Relaxed structures from a DFT study of an As vacancy near the interface of Al2O3 on In-terminated InAs(001)

They can include metastable forms and reference structures, such as a clean host or a free molecule. Learned potentials proposed many of the starting structures, and made any amorphous part.

A periodic cell (Al124As79H4In96O208, charge +1), relaxed in HSE06:
511
Lattice="12.2171 12.2171 0 -12.2171 12.2171 0 -0.1269 -0.2775 28.9809" pbc="T T T"
In 3.305 5.456 0.02
O -2.067 9.996 -0.001
In 3.276 17.67 0.026
O -2.035 22.153 0.028
In -9.533 12.362 0.309
In 2.694 12.388 0.315
In -5.908 8.736 0.475
In 6.332 8.744 0.484
In -0.27 9.018 0.496
In -3.278 6.13 0.56
In -2.958 11.8 0.631
In 9.311 11.755 0.644
In -6.056 15.215 0.62
In 6.135 15.231 0.623
In -3.259 18.34 0.587
In -0.262 21.161 0.577
As 1.412 4.194 1.454
As 1.396 16.387 1.48
As 4.483 7.312 1.65
As 4.461 19.527 1.651
As 1.472 10.565 1.778
As -7.83 13.7 1.849
As 1.462 22.771 1.796
As -1.472 13.534 1.893
As 10.755 13.533 1.894
As 4.393 13.696 1.877
As -4.802 10.582 1.984
As 7.445 10.572 1.992
As -1.573 7.396 2.072
As 7.545 16.795 2.134
As -4.651 16.767 2.154
As -1.576 19.542 2.17
In 0.088 5.791 3.243
In 3.032 8.957 3.199
In 2.997 21.143 3.209
In 2.861 3.001 3.339
In 9.161 15.128 3.349
In -3.172 9 3.384
In -6.353 12.122 3.392
In 0.068 12.083 3.43
In 5.934 12.145 3.408
In -3.002 15.144 3.383
In 2.853 15.207 3.37
In 0.059 17.892 3.364
In -3.156 21.225 3.433
In 0.028 24.263 3.449
In 5.93 6.035 3.497
In 5.906 18.251 3.498
As 1.514 7.441 4.784
As 4.508 10.465 4.838
As -4.697 13.651 4.836
As 1.497 19.62 4.812
As -1.503 4.404 4.869
As 4.409 4.45 4.937
As -7.782 10.476 4.862
As -1.541 10.519 4.874
As -10.739 13.635 4.939
As 7.572 13.62 4.866
As 4.417 16.651 4.948
As -1.584 22.757 4.914
As -4.701 7.537 4.952
As 1.476 13.621 4.994
As -4.669 19.712 4.974
As -1.435 16.399 5.09
In -3.41 11.799 6.133
In -3.104 5.945 6.338
In -3.04 18.124 6.331
In -0.017 8.941 6.38
In -9.258 12.035 6.4
In 3.034 12.016 6.37
In 9.08 12.076 6.41
In -6.253 15.116 6.416
In 6.03 15.125 6.406
In -0.056 21.155 6.354
In -0.084 2.89 6.465
In 2.948 6.004 6.473
In -6.238 9.024 6.452
In 6.056 9.048 6.46
In 2.928 18.167 6.482
In -0.138 14.704 6.831
As -1.604 7.464 7.902
As 1.423 10.584 7.877
As -7.754 13.585 7.937
As 4.515 13.583 7.93
As -4.698 16.704 7.869
As 7.578 16.67 7.897
As -1.605 19.669 7.919
As 1.427 22.731 7.901
As 1.419 4.448 7.972
As 4.505 7.536 7.963
As -4.705 10.562 8.012
As 7.558 10.585 7.982
As 10.58 13.605 7.961
As 1.407 16.579 7.976
As 4.508 19.691 7.984
In -0.145 12.443 9.03
In -9.199 9.08 9.439
In 2.994 9.132 9.43
In -3.131 21.215 9.443
In -0.101 24.263 9.425
In 2.944 2.911 9.47
In -0.145 5.928 9.491
In 6.001 5.994 9.5
In -3.066 9.036 9.455
In -6.233 12.141 9.512
In 6.045 12.132 9.515
In 3.018 15.143 9.484
In 9.063 15.159 9.472
In -0.1 18.138 9.454
In 6.095 18.182 9.481
In -3.449 15.465 9.761
As -1.522 10.765 10.73
As 1.478 7.512 10.824
As 1.5 19.687 10.849
As 1.403 13.607 10.914
As 1.398 1.376 10.976
As -4.6 7.513 10.995
As -7.737 10.611 11.036
As 4.484 10.629 11.02
As 7.561 13.678 11.044
As -7.712 16.607 10.994
As 4.577 16.617 10.997
As -4.639 19.696 11.012
As -1.604 22.75 10.957
As -1.652 4.404 11.078
As -4.709 13.645 11.087
As -1.597 16.65 11.117
In 0.01 9.142 12.231
In 0.025 21.214 12.348
In 2.927 5.983 12.388
In -3.047 12.083 12.447
In 2.98 18.172 12.392
In -6.173 9.027 12.489
In 6.017 9.036 12.489
In 9.111 12.099 12.476
In 2.948 12.2 12.529
In -0.13 2.822 12.579
In -3.104 6.02 12.615
In -9.267 12.183 12.561
In -0.078 14.999 12.587
In 6.037 15.147 12.655
In -6.254 15.16 12.685
In -3.135 18.238 12.651
As -1.364 7.598 13.81
As 4.37 7.532 13.891
As 1.414 10.588 13.948
As -4.703 10.685 13.909
As 7.486 10.672 13.934
As -1.385 19.734 13.913
As 4.397 19.744 13.897
As 1.421 4.461 13.962
As 1.448 16.663 13.966
As 1.417 22.774 13.968
As -4.735 4.555 14.2
As -1.558 13.446 14.192
As 10.654 13.442 14.192
As -7.79 13.621 14.233
As 4.45 13.632 14.196
As -4.768 16.763 14.21
In -3.001 9.168 15.148
In 9.198 9.169 15.169
In -3.454 14.806 15.378
In 8.768 14.811 15.382
In 3.144 3.316 15.543
In -0.006 6.024 15.486
In -9.268 9.149 15.53
In 2.933 9.16 15.519
In 3.181 15.52 15.541
In 0.01 18.166 15.534
In 5.69 6.036 15.621
H -3.945 7.716 15.612
In 5.724 18.241 15.621
H -3.965 19.925 15.635
In -0.197 11.66 15.716
In -6.323 11.893 15.708
In 5.874 11.902 15.708
In -0.201 23.877 15.716
O -5.022 13.553 16.007
O 7.189 13.56 16.007
O -7.461 10.096 16.105
O 4.733 10.102 16.111
O -1.224 9.913 16.266
O -1.229 22.128 16.266
O 3.987 5.037 16.501
O 4.009 17.251 16.499
O -1.35 5.194 16.684
O -1.322 17.362 16.759
O -5.81 7.562 16.892
O 6.385 7.561 16.896
O 1.377 6.735 16.976
O 1.396 18.941 16.98
O 3.77 7.718 17.111
O 3.786 19.933 17.117
Al -7.036 8.77 17.2
Al 5.163 8.775 17.202
O -11.054 12.289 17.224
O 1.165 12.295 17.222
O 2.375 2.615 17.349
O -3.909 9.819 17.262
O 8.306 9.807 17.266
O 2.387 14.832 17.345
O -3.293 14.881 17.419
O 8.927 14.879 17.423
O 1.737 9.639 17.468
O 1.742 21.846 17.474
Al 3.016 6.125 17.586
O -2.485 7.737 17.609
Al -4.265 8.088 17.598
Al 7.946 8.069 17.588
Al 3.036 18.336 17.586
O -2.483 19.945 17.605
Al -2.427 5.959 17.742
O -0.764 1.799 17.798
O -4.06 5.326 17.827
Al -4.96 13.575 17.777
Al 7.255 13.573 17.776
O -0.761 14.018 17.794
O -4.056 17.55 17.831
Al -2.419 18.172 17.761
Al 0.916 1.681 17.941
Al -1.49 9.202 17.854
O -6.208 12.288 17.926
O 6.002 12.291 17.925
Al 0.92 13.906 17.933
Al -1.489 21.412 17.853
Al 1.325 8.087 18.126
Al 1.329 20.294 18.13
Al -10.369 11.146 18.382
Al 1.846 11.153 18.382
O -3.56 12.68 18.444
O 8.654 12.673 18.44
Al -3.553 10.959 18.533
Al 8.664 10.951 18.533
Al -4.007 3.773 18.577
O -6.511 9.624 18.6
O 5.692 9.627 18.602
Al -4.009 15.993 18.574
Al -2.237 13.974 18.712
Al 9.977 13.967 18.714
O -5.498 15.003 18.74
O 6.72 15 18.743
O -1.794 10.669 18.805
O 10.423 10.66 18.806
O -0.222 8.466 18.912
O -8.796 11.475 18.902
O 3.416 11.482 18.91
O 2.615 17.094 18.949
O -0.222 20.673 18.91
Al 2.924 3.141 18.971
O 2.603 4.88 18.95
Al -7.121 11.235 18.983
Al 5.091 11.239 18.986
Al 2.932 15.355 18.969
O 2.436 7.358 19.288
O -4.664 7.709 19.313
O 7.543 7.715 19.306
O 2.441 19.571 19.293
O -6.687 17.345 19.442
O 5.531 17.343 19.444
O -2.185 5.888 19.485
O -2.185 18.115 19.502
O 1.586 2.132 19.601
O 1.588 14.351 19.594
O -3.016 3.034 19.862
Al -5.837 6.508 19.911
Al 6.379 6.51 19.91
O -11.441 11.534 19.873
O 0.776 11.537 19.874
O -3.014 15.258 19.858
O -4.189 10.223 19.953
O 8.025 10.224 19.956
O -7.994 14.865 20.088
O 4.226 14.862 20.092
Al -6.424 15.759 20.056
Al 5.797 15.757 20.06
Al -5.656 9.163 20.196
Al 6.558 9.163 20.192
Al -1.034 11.518 20.156
Al 11.183 11.512 20.156
O 0.234 6.189 20.337
O -6.951 7.826 20.35
O -1.608 13.159 20.305
O 10.608 13.154 20.305
O 0.239 18.403 20.338
Al 1.939 5.695 20.424
O 5.262 7.825 20.355
Al 1.946 17.912 20.42
O -0.677 3.399 20.478
Al -1.079 5.046 20.545
Al 3.556 7.916 20.542
O -0.676 15.614 20.481
Al -1.075 17.262 20.548
Al 3.56 20.131 20.546
Al -0.583 7.828 20.564
Al -0.584 20.041 20.565
Al -3.142 6.615 20.843
O -6.682 10.793 20.754
O 5.534 10.795 20.756
Al -3.138 18.827 20.865
Al 0.82 2.799 21.045
O -2.326 8.165 20.955
Al 0.824 15.014 21.038
O -2.327 20.38 20.965
O -9.245 9.422 21.229
O 2.972 9.423 21.233
O -4.745 6.08 21.254
O -4.746 18.298 21.254
Al -2.128 2.393 21.365
Al -3.299 9.739 21.427
Al 8.916 9.738 21.429
Al -10.686 12.162 21.406
Al 1.532 12.162 21.408
Al -2.128 14.614 21.364
O 3.091 6.514 21.495
O -1.62 10.541 21.523
O 10.596 10.539 21.524
O 3.097 18.726 21.496
O 1.707 4.232 21.574
O -8.931 12.311 21.61
O 3.287 12.312 21.616
Al -7.994 13.868 21.642
Al 4.225 13.869 21.647
O -5.526 15.804 21.583
O 6.696 15.803 21.586
O 1.712 16.446 21.569
O -6.297 13.309 21.658
O 5.921 13.308 21.663
O -2.095 5.533 21.88
O -4.868 8.813 21.932
O 7.346 8.813 21.933
Al -8.14 10.662 21.914
Al 4.078 10.663 21.918
O -2.091 17.741 21.887
O 0.295 8.286 21.963
O 0.296 20.501 21.961
O 0.824 1.399 22.104
O 0.824 13.618 22.101
Al -5.626 11.745 22.239
Al 6.592 11.743 22.242
O -3.951 11.172 22.343
O 8.267 11.17 22.347
O -3.453 13.896 22.346
O 8.766 13.893 22.351
Al 1.655 9.341 22.506
O 0.841 10.938 22.453
Al 1.656 21.557 22.504
O 0.84 23.153 22.45
Al -5.146 14.396 22.609
Al 7.073 14.394 22.612
Al -5.127 5.151 22.724
Al -5.133 17.366 22.721
O -1.232 2.969 22.922
O -8.385 14.923 22.935
O 3.838 14.925 22.941
O -1.235 15.192 22.926
O 5.279 5.171 22.999
Al 4.031 6.41 22.961
O 5.285 17.389 23
Al 4.035 18.626 22.962
Al -0.798 10.769 23.091
Al -0.797 22.982 23.092
O -7.388 7.916 23.155
O 4.826 7.916 23.163
O -6.865 10.938 23.159
O 5.356 10.932 23.162
Al 1.502 4.582 23.358
O 0.133 5.618 23.418
Al -5.68 8.157 23.38
Al 6.534 8.159 23.383
Al -3.242 12.419 23.44
Al 8.974 12.416 23.445
Al 1.506 16.793 23.353
O 0.138 17.831 23.419
O -3.748 4.35 23.527
O -1.37 12.434 23.5
O 10.846 12.429 23.506
O -3.758 16.56 23.522
Al -0.153 1.696 23.645
Al -1.777 4.974 23.594
O -9.208 10.399 23.592
O 3.012 10.402 23.597
Al -0.152 13.915 23.643
Al -1.763 17.179 23.594
Al 0.021 7.438 23.798
O 1.785 8.236 23.836
O -5.064 12.801 23.787
O 7.154 12.801 23.791
Al 0.028 19.652 23.801
O 1.794 20.446 23.829
Al -7.426 15.952 23.916
Al 4.8 15.956 23.92
O 2.848 5.574 24.043
O -4.983 6.627 23.974
O 2.849 17.786 24.039
O -4.987 18.842 23.971
O -0.72 9.382 24.172
O -5.875 15.071 24.185
O 6.354 15.077 24.188
O -0.713 21.595 24.173
O 1.073 3.137 24.269
O -1.737 6.74 24.295
O 1.074 15.352 24.267
O -1.731 18.952 24.292
Al -7.955 11.305 24.44
Al 4.269 11.306 24.444
O -3.284 11.344 24.947
O -5.643 9.089 24.959
O 6.577 9.083 24.969
O 8.929 11.339 24.953
Al -3.88 3.63 25.128
Al 2.664 9.181 25.061
O -7.727 12.891 25.057
O 4.498 12.892 25.058
Al -3.882 15.847 25.123
Al 2.665 21.39 25.061
O 0.617 0.902 25.239
O 0.616 13.121 25.238
O -2.143 4.147 25.338
Al -5.726 13.501 25.331
Al 6.496 13.502 25.336
O -2.145 16.361 25.334
Al -4.723 10.469 25.532
O 4.501 4.511 25.551
Al 7.497 10.46 25.552
O 4.505 16.739 25.551
Al 3.429 5.96 25.724
O 0.385 7.532 25.689
Al 3.411 18.17 25.722
O 0.407 19.753 25.691
Al -4.891 6.403 25.764
O 3.564 7.762 25.768
O -8.004 10.15 25.774
O 4.216 10.154 25.781
Al -4.906 18.616 25.76
O 3.572 19.969 25.765
Al 1.314 2.456 25.87
Al -0.228 9.277 25.892
O -4.041 14.23 25.9
O 8.181 14.228 25.906
Al 1.313 14.673 25.869
Al -0.229 21.488 25.896
Al -1.753 6.896 26.024
O 1.436 10.159 26.003
Al -1.775 19.105 26.017
O 1.437 22.373 26.002
O -4.96 4.628 26.166
Al -7.009 8.439 26.156
Al 5.201 8.44 26.158
O -5.763 11.732 26.22
O 6.459 11.73 26.229
O -4.962 16.841 26.163
O -0.83 10.922 26.426
Al -11.537 11.78 26.411
Al 0.68 11.785 26.413
O -0.832 23.136 26.431
O -6.368 6.874 26.536
O 5.821 6.858 26.519
O -3.457 7.095 26.496
Al -2.513 11.177 26.543
Al 9.705 11.186 26.543
O -3.474 19.308 26.491
Al -8.114 13.593 26.627
Al 4.107 13.596 26.626
O -6.577 14.452 26.706
O 5.64 14.46 26.702
O -9.455 14.573 26.733
O 2.762 14.572 26.73
Al -6.55 16.245 26.769
Al 5.666 16.254 26.772
Al -1.301 4.031 26.861
O -1.477 8.435 26.929
O -3.776 9.955 26.92
O 8.453 9.956 26.941
Al -1.303 16.246 26.856
O -1.483 20.64 26.91
O 0.201 3.135 27.025
O 0.2 15.354 27.024
O -0.808 17.929 27.044
O -0.795 5.712 27.055
O 2.322 5.67 27.075
Al -7.102 10.974 27.101
Al 5.118 10.974 27.11
O 2.308 17.878 27.072
Al 0.772 6.607 27.164
Al 0.76 18.817 27.164
Al -3.491 14.008 27.606
Al 8.722 14.008 27.62
Al -3.107 8.558 27.75
O -6.708 9.395 27.715
O 5.517 9.391 27.717
O -8.168 12.175 27.749
O -2.737 12.418 27.714
O 9.472 12.411 27.731
O 4.055 12.181 27.752
Al -3.094 20.764 27.756
O -2.13 2.875 27.923
O -2.133 15.097 27.921
O -11.256 12.565 27.999
O 0.961 12.571 28.002
H -3.056 5.02 28.101
H -3.056 17.244 28.115
O -7.187 16.466 28.405
O 5.004 16.474 28.4
O 0.959 7.577 28.55
O 0.948 19.75 28.575
In -0.258 2.049 28.803
O -4.666 13.86 28.847
O 7.534 13.897 28.847
In -0.257 14.27 28.806
O -4.193 7.729 28.932
O -4.178 19.93 28.937

A periodic cell (Al124As79H4In96O208, net moment 1 μB), relaxed in HSE06:
511
Lattice="12.2171 12.2171 0 -12.2171 12.2171 0 -0.1269 -0.2775 28.9809" pbc="T T T"
In 3.299 5.461 0.024
In 3.28 17.681 0.037
O -2.028 22.152 0.026
In -9.534 12.382 0.316
In 2.688 12.387 0.32
In 6.336 8.741 0.485
In -5.9 8.767 0.502
In -0.273 9.01 0.535
In -3.27 6.154 0.596
In -2.93 11.793 0.648
In -6.064 15.228 0.635
In 6.134 15.242 0.641
In -3.251 18.342 0.598
In -0.253 21.163 0.588
In 9.32 11.749 0.654
As 1.403 4.203 1.456
As 1.397 16.393 1.484
As 4.482 7.316 1.651
As 4.467 19.54 1.657
As 1.472 10.567 1.788
As 1.467 22.779 1.798
As -1.465 13.538 1.914
As 10.754 13.538 1.899
As -7.823 13.696 1.861
As 4.391 13.698 1.879
As -4.792 10.602 1.999
As 7.447 10.57 1.996
As -1.597 7.434 2.129
As 7.545 16.805 2.147
As -4.644 16.776 2.157
As -1.567 19.546 2.18
In 0.079 5.804 3.245
In 3.03 8.957 3.204
In 3.003 21.155 3.221
In 2.86 3.003 3.335
In -6.318 12.143 3.435
In 5.933 12.146 3.409
In -3.046 15.12 3.419
In 9.16 15.135 3.359
In 2.849 15.208 3.375
In 0.056 17.886 3.382
In -3.156 21.223 3.442
In 5.927 6.033 3.498
In -3.17 9.072 3.467
In 0.039 12.04 3.461
In 5.908 18.266 3.511
In 0.031 24.267 3.454
As 1.511 7.445 4.787
As 4.51 10.466 4.842
As 1.501 19.623 4.816
As -1.505 4.413 4.877
As 4.401 4.454 4.935
As -7.774 10.483 4.865
As -10.736 13.638 4.944
As -4.653 13.598 4.891
As 7.569 13.622 4.87
As 4.414 16.658 4.95
As -1.583 22.76 4.918
As -4.705 7.548 4.967
As -1.603 10.604 4.958
As 1.475 13.609 4.98
As -4.667 19.707 4.978
As -1.435 16.383 5.093
In -3.1 5.965 6.349
In -0.046 8.976 6.331
In -3.035 18.112 6.333
In -9.241 12.046 6.408
In 3.031 12.019 6.373
In 9.081 12.079 6.413
In -6.23 15.102 6.365
In 6.027 15.134 6.407
In -0.05 21.157 6.357
In -0.081 2.895 6.464
In 2.944 6.008 6.471
In 6.057 9.046 6.46
In -6.202 9.073 6.468
In 2.939 18.183 6.495
In -3.045 12.23 6.558
In -0.121 14.681 6.835
As -1.604 7.493 7.902
As 1.424 10.57 7.865
As -7.726 13.588 7.936
As 4.513 13.588 7.932
As -4.71 16.701 7.857
As 7.578 16.677 7.899
As -1.603 19.668 7.917
As 1.434 22.735 7.901
As 1.421 4.45 7.976
As 4.507 7.535 7.965
As -4.663 10.614 7.964
As 7.558 10.586 7.983
As 10.581 13.609 7.963
As 1.411 16.585 7.971
As 4.525 19.711 7.976
In -0.129 12.452 8.999
In -9.199 9.073 9.436
In -3.106 9.07 9.433
In 2.992 9.132 9.424
In -3.129 21.213 9.439
In -0.098 24.263 9.423
In -0.152 5.944 9.475
In 6.005 5.985 9.492
In -6.212 12.092 9.492
In 6.042 12.134 9.513
In -9.26 15.12 9.454
In 3.01 15.146 9.486
In 9.061 15.164 9.47
In -0.105 18.127 9.452
In 6.09 18.193 9.479
In -3.454 15.403 9.704
As -1.519 10.772 10.714
As 1.476 7.514 10.823
As 1.494 19.681 10.846
As 1.407 13.601 10.921
As 1.402 1.38 10.971
As -4.597 7.516 10.993
As -7.746 10.608 11.036
As 4.484 10.629 11.02
As 7.561 13.679 11.044
As -7.713 16.606 10.992
As 4.577 16.619 10.996
As -4.638 19.692 11.007
As -1.604 22.749 10.955
As -1.65 4.411 11.072
As -4.723 13.629 11.084
As -1.614 16.615 11.085
In 0.002 9.151 12.216
In 0.022 21.209 12.345
In 2.926 5.982 12.381
In -3.044 12.082 12.433
In 2.976 18.169 12.39
In -6.176 9.026 12.48
In 6.019 9.034 12.48
In 9.111 12.099 12.473
In 2.953 12.204 12.532
In -0.128 2.825 12.569
In -3.105 6.024 12.606
In -9.268 12.182 12.555
In -0.081 14.998 12.577
In -3.132 18.215 12.625
In -6.252 15.154 12.674
In 6.036 15.15 12.652
As -1.363 7.602 13.805
As 4.372 7.53 13.886
As 1.416 10.585 13.943
As -4.701 10.683 13.903
As 7.49 10.665 13.933
As -1.389 19.718 13.901
As 4.395 19.742 13.896
As 1.421 4.461 13.961
As 1.443 16.659 13.965
As 1.416 22.77 13.964
As -4.732 4.557 14.2
As -1.559 13.443 14.189
As 10.657 13.443 14.188
As -7.789 13.618 14.23
As 4.456 13.632 14.201
As -4.767 16.757 14.205
In -3 9.168 15.144
In 9.202 9.158 15.16
In -3.453 14.801 15.375
In 8.77 14.81 15.378
In 3.146 3.313 15.537
In -0.008 6.028 15.48
In -9.266 9.146 15.522
In 2.936 9.159 15.51
In 3.178 15.518 15.538
In 0.008 18.163 15.534
In 5.692 6.033 15.612
H -3.939 7.715 15.627
In 5.722 18.239 15.616
H -3.963 19.921 15.644
In -0.194 11.658 15.707
In -6.32 11.888 15.701
In 5.879 11.898 15.704
In -0.201 23.871 15.707
O -5.022 13.55 16.008
O 7.196 13.555 16.006
O -7.464 10.095 16.107
O 4.733 10.1 16.111
O -1.224 9.913 16.266
O -1.23 22.122 16.262
O 3.989 5.035 16.497
O 4.008 17.247 16.5
O -1.35 5.2 16.684
O -1.316 17.361 16.769
O -5.813 7.561 16.891
O 6.383 7.557 16.895
O 1.376 6.733 16.975
O 1.395 18.938 16.982
O 3.766 7.717 17.114
O 3.782 19.931 17.123
Al -7.04 8.769 17.2
Al 5.161 8.772 17.201
O -11.058 12.288 17.222
O 1.162 12.296 17.223
O 2.377 2.614 17.347
O -3.915 9.823 17.26
O 8.308 9.805 17.266
O 2.385 14.833 17.347
O -3.294 14.878 17.419
O 8.929 14.879 17.422
O 1.739 9.64 17.468
O 1.742 21.846 17.474
Al 3.016 6.121 17.578
O -2.485 7.74 17.614
Al -4.266 8.091 17.59
Al 7.946 8.067 17.583
Al 3.035 18.333 17.583
O -2.482 19.942 17.608
Al -2.427 5.962 17.742
O -0.761 1.806 17.802
O -4.059 5.327 17.83
Al -4.959 13.572 17.777
Al 7.258 13.571 17.774
O -0.76 14.025 17.802
O -4.054 17.548 17.836
Al -2.417 18.171 17.766
Al -1.491 21.41 17.849
Al 0.918 1.682 17.937
Al -1.486 9.203 17.853
O -6.207 12.286 17.927
O 6.005 12.289 17.925
Al 0.92 13.906 17.937
Al 1.33 8.087 18.124
Al 1.331 20.293 18.129
Al -10.37 11.147 18.379
Al 1.846 11.154 18.38
O -3.559 12.679 18.447
O 8.657 12.672 18.44
Al 8.664 10.95 18.531
Al -3.554 10.957 18.532
Al -4.006 3.772 18.575
O -6.518 9.623 18.602
O 5.691 9.625 18.601
Al -4.007 15.99 18.575
Al -2.237 13.973 18.714
Al 9.979 13.968 18.713
O -5.497 15 18.742
O 6.721 14.999 18.74
O -1.794 10.667 18.806
O 10.424 10.659 18.804
O 2.605 4.879 18.947
O -0.219 8.465 18.91
O -8.798 11.48 18.901
O 3.417 11.485 18.907
O -0.223 20.671 18.907
Al 2.926 3.14 18.968
Al -7.123 11.236 18.982
Al 5.091 11.238 18.984
Al 2.932 15.356 18.969
O 2.615 17.095 18.952
O 2.434 7.358 19.292
O -4.667 7.713 19.307
O 7.541 7.715 19.303
O 2.437 19.573 19.299
O -6.684 17.344 19.442
O 5.531 17.342 19.441
O -2.183 5.887 19.485
O -2.184 18.115 19.508
O 1.588 2.131 19.599
O 1.59 14.353 19.599
O -3.016 3.034 19.862
Al -5.836 6.508 19.904
Al 6.382 6.509 19.909
O -11.441 11.535 19.871
O 0.776 11.538 19.873
O -3.01 15.259 19.86
O -4.19 10.224 19.954
O 8.026 10.224 19.955
O -7.993 14.865 20.087
O 4.228 14.86 20.089
Al -6.422 15.758 20.056
Al 5.798 15.756 20.056
Al -5.657 9.163 20.193
Al 6.559 9.162 20.189
Al -1.034 11.517 20.156
Al 11.183 11.512 20.153
O 0.234 6.188 20.337
O -1.608 13.158 20.307
O 10.608 13.153 20.305
O 0.239 18.4 20.341
Al 1.941 5.698 20.419
O -6.951 7.823 20.351
O 5.263 7.823 20.353
Al 1.947 17.914 20.423
O -0.677 3.397 20.48
Al -1.078 5.045 20.545
Al 3.557 7.914 20.543
O -0.673 15.613 20.491
Al 3.561 20.131 20.547
Al -0.582 7.828 20.561
Al -1.074 17.26 20.552
Al -0.585 20.039 20.561
Al -3.14 6.612 20.843
O -6.683 10.794 20.755
O 5.533 10.793 20.755
Al -3.135 18.825 20.872
Al 0.822 2.799 21.042
O -2.326 8.163 20.955
Al 0.83 15.018 21.047
O -2.328 20.379 20.967
O -4.744 6.077 21.246
O -9.242 9.424 21.228
O 2.973 9.422 21.229
O -4.745 18.298 21.256
Al -2.129 2.392 21.365
Al -3.299 9.738 21.427
Al 8.916 9.736 21.428
Al -10.687 12.165 21.404
Al 1.532 12.163 21.408
Al -2.125 14.612 21.368
O 3.094 6.511 21.495
O -1.621 10.54 21.522
O 10.595 10.539 21.522
O 3.099 18.727 21.498
O 1.706 4.233 21.57
O -8.932 12.314 21.609
O 3.287 12.311 21.613
Al -7.994 13.871 21.642
Al 4.227 13.866 21.644
O -5.523 15.804 21.583
O 6.696 15.8 21.582
O 1.716 16.449 21.577
O -6.297 13.311 21.66
O 5.923 13.305 21.66
O -2.097 5.528 21.879
O -4.868 8.812 21.93
O 7.347 8.811 21.931
Al -8.14 10.665 21.916
Al 4.077 10.661 21.916
O -2.089 17.738 21.892
O 0.297 8.287 21.958
O 0.296 20.504 21.955
O 0.822 1.401 22.102
O 0.827 13.619 22.105
Al -5.625 11.746 22.24
Al 6.592 11.739 22.242
O -3.951 11.17 22.345
O 8.267 11.167 22.348
O -3.452 13.894 22.347
O 8.765 13.89 22.349
O 0.839 23.156 22.447
Al 1.656 9.341 22.504
O 0.841 10.938 22.451
Al 1.654 21.56 22.497
Al -5.145 14.397 22.611
Al 7.072 14.391 22.61
Al -5.128 5.148 22.717
Al -5.133 17.364 22.725
O -1.237 2.971 22.924
O -8.389 14.927 22.932
O 3.839 14.922 22.936
O -1.235 15.19 22.934
O 5.279 5.17 23
Al 4.031 6.409 22.962
O 5.285 17.384 22.999
Al 4.037 18.624 22.964
Al -0.797 10.767 23.09
Al -0.798 22.984 23.089
O -7.388 7.915 23.157
O 4.827 7.915 23.159
O -6.864 10.938 23.159
O 5.354 10.929 23.16
Al 1.5 4.581 23.354
O 0.131 5.618 23.416
Al -5.681 8.157 23.379
Al 6.535 8.156 23.382
Al -3.242 12.417 23.445
Al 8.972 12.413 23.447
Al 1.516 16.799 23.365
O 0.145 17.834 23.422
O -3.753 4.346 23.524
O -1.37 12.432 23.499
O 10.844 12.429 23.503
O -3.758 16.557 23.526
Al -0.155 1.698 23.645
Al -1.778 4.968 23.593
O -9.208 10.406 23.59
O 3.011 10.398 23.594
Al -0.15 13.915 23.649
Al -1.758 17.179 23.6
Al 0.022 7.438 23.802
O 1.791 8.229 23.827
O -5.063 12.801 23.787
O 7.152 12.796 23.789
Al 0.031 19.655 23.803
O 1.79 20.454 23.823
Al 4.8 15.949 23.92
Al -7.429 15.953 23.919
O 2.846 5.57 24.041
O -4.983 6.624 23.963
O -4.985 18.841 23.972
O 2.859 17.795 24.051
O -0.717 9.378 24.167
O -5.879 15.071 24.182
O 6.354 15.071 24.185
O -0.716 21.599 24.17
O 1.07 3.138 24.266
O -1.74 6.737 24.292
O 1.078 15.355 24.273
O -1.727 18.954 24.292
Al -7.953 11.309 24.441
Al 4.267 11.298 24.444
O -5.645 9.085 24.96
O 6.576 9.081 24.967
O -3.285 11.343 24.952
O 8.927 11.338 24.956
Al -3.887 3.624 25.125
Al 2.659 9.173 25.063
O -7.729 12.897 25.051
O 4.493 12.886 25.055
Al -3.876 15.849 25.13
Al 2.654 21.401 25.058
O 0.609 0.908 25.238
O 0.61 13.122 25.241
O -2.151 4.146 25.336
Al -5.728 13.505 25.33
Al 6.495 13.495 25.336
O -2.141 16.366 25.338
Al -4.727 10.469 25.534
O 4.5 4.516 25.553
Al 7.496 10.456 25.553
O 4.502 16.716 25.55
Al 3.415 5.955 25.725
O 0.401 7.541 25.686
Al 3.453 18.183 25.736
O 0.409 19.761 25.689
Al -4.916 6.392 25.752
O 3.566 7.755 25.765
O 4.213 10.146 25.78
O -8.005 10.157 25.775
Al -4.9 18.615 25.763
O 3.552 19.99 25.768
Al 1.309 2.46 25.869
Al -0.236 9.273 25.892
O -4.04 14.23 25.898
O 8.179 14.223 25.904
Al 1.311 14.674 25.877
Al -0.233 21.495 25.895
Al -1.789 6.886 26.018
O 1.432 10.16 25.998
Al -1.766 19.106 26.018
O 1.431 22.385 25.998
Al -7.024 8.445 26.149
O -4.968 4.62 26.166
Al 5.202 8.436 26.16
O -5.768 11.733 26.218
O 6.454 11.724 26.227
O -4.962 16.84 26.165
O -0.835 10.919 26.424
Al -11.544 11.788 26.414
Al 0.675 11.783 26.415
O -0.837 23.143 26.431
O -6.427 6.845 26.48
O 5.832 6.861 26.525
O -3.489 7.088 26.489
Al 9.699 11.186 26.55
O -3.466 19.303 26.49
Al -2.518 11.175 26.553
Al -8.115 13.594 26.625
Al 4.103 13.586 26.626
O 5.637 14.447 26.699
O -6.581 14.456 26.698
O -9.457 14.574 26.726
O 2.761 14.563 26.734
Al -6.552 16.247 26.772
Al 5.661 16.236 26.775
Al -1.308 4.032 26.859
O -1.5 8.427 26.899
O -3.787 9.956 26.923
O 8.45 9.952 26.942
Al -1.3 16.249 26.864
O -1.484 20.644 26.904
O 0.198 3.143 27.023
O -0.808 5.716 27.039
O 0.201 15.353 27.033
O -0.79 17.931 27.037
O 2.31 5.672 27.075
Al -7.102 10.972 27.106
Al 5.115 10.968 27.111
O 2.33 17.89 27.076
Al 0.758 6.61 27.161
Al 0.777 18.824 27.158
Al -3.496 14.01 27.61
Al 8.717 14.009 27.623
Al -3.113 8.559 27.748
O -6.706 9.388 27.711
O 5.518 9.388 27.717
O -8.169 12.176 27.747
O -2.746 12.417 27.721
O 9.46 12.409 27.737
O 4.05 12.173 27.752
Al -3.09 20.762 27.758
O -2.133 2.875 27.919
O -2.135 15.096 27.918
O -11.26 12.575 27.999
O 0.958 12.568 28.001
H -3.019 5.044 28.142
H -3.016 17.261 28.123
O -7.196 16.47 28.404
O 5.004 16.471 28.401
O 0.935 7.575 28.551
O 0.952 19.761 28.568
In -0.256 2.063 28.811
O -4.682 13.885 28.837
O 7.525 13.915 28.844
In -0.264 14.268 28.818
O -4.203 7.733 28.924
O -4.174 19.929 28.936
O -2.182 9.715 28.961
